Q: What does HSE06 hybrid DFT give for AuNa<sub>2</sub>Rb<sub>3</sub>Sb<sub>2</sub> (space group R-3m)?
A: The computed smallest direct gap is 1.795 eV and the hole mass (harmonic mean over directions) is 0.509 m_e.

Q: What does HSE06 hybrid DFT give for a HfK<sub>2</sub>Li<sub>2</sub>Se<sub>4</sub>(010) slab (space group C2/m) (d<sub>slab</sub> = 4.0 Å)?
A: The computed smallest direct gap is 3.467 eV.

Task: estimate the SCAN+rVV10 result for an AcAt<sub>3</sub>(0001) slab (space group P6<sub>3</sub>/m) (d<sub>slab</sub> = 4.9 Å).
Answer: computed smallest direct gap 3.607 eV

Q: What does HSE06 hybrid DFT give for an Ag<sub>3</sub>BrI<sub>2</sub>(100) slab (space group Imm2) (d<sub>slab</sub> = 11.3 Å)?
A: The computed smallest direct gap is 2.661 eV.

Task: estimate the HSE12s result for the (100) surface of Cs2PtH4 (space group P42/mnm) (15.2 Å film).
Answer: computed smallest direct gap 3.979 eV

Q: What does HSE06 hybrid DFT give for a HgMgS<sub>2</sub>(010) slab (space group Pna2<sub>1</sub>) (d<sub>slab</sub> = 12.2 Å)?
A: The computed smallest direct gap is 2.754 eV.

Q: What does sX-LDA give for BH<sub>4</sub>Na (space group P4<sub>2</sub>/nmc)?
A: The computed smallest direct gap is 7.029 eV.

Task: estimate the HSE06 hybrid DFT result for the (100) surface of MgCdZn4O6 (space group C2/m) (6.5 Å film).
Answer: computed smallest direct gap 2.205 eV